compound; space group; functional; density of states within about 0.2 eV of the Fermi level [states/eV per atom]
Y3PdAl5; P-62m, no. 189; hybrid DFT (HSE06); 0.243